First-principles data

r2SCAN with HSE06 band edges run on trigonal BaAg2S2 [P-3m1], lanthanum incorporated on the barium sublattice (LaBa), growth conditions giving the lowest defect formation energy finished: formation energy (charge +1, Fermi level at VBM) = -0.29 eV, formation energy (charge 0, Fermi level at VBM) = 1.66 eV
r2SCAN with HSE06 band edges run on AgCu2PSe4 [I-42m], Tb-for-Ag substitution, Δμ at the growth limit of lowest defect ΔH_f (remark: further charges may be stable) finished: formation energy (charge +2, Fermi level at VBM) = 1.20 eV, formation energy (charge +1, Fermi level at VBM) = 1.82 eV, formation energy (charge 0, Fermi level at VBM) = 2.49 eV
r2SCAN+rVV10 with HSE06 band edges run on monoclinic Na3SiSe4 [P2_1/c], selenium vacancy (VSe), site 4e, (x, y, z) = (0.48, 0.15, 0.22), μ limit with the lowest defect E_form (remark: further charges may be stable; From another starting structure this defect rearranged the whole cell, so a lower form exists, its energies are upper limits, and its levels may be wrong) finished: formation energy (charge 0, Fermi level at VBM) = 0.99 eV
r2SCAN with HSE06 band edges run on Y2ScN3 [P-3m1], interstitial N, in the growth that favours it most finished: formation energy (charge +3, Fermi level at VBM) = 3.14 eV, formation energy (charge +2, Fermi level at VBM) = 2.96 eV, formation energy (charge +1, Fermi level at VBM) = 3.35 eV, formation energy (charge 0, Fermi level at VBM) = 4.13 eV, formation energy (charge -1, Fermi level at VBM) = 5.02 eV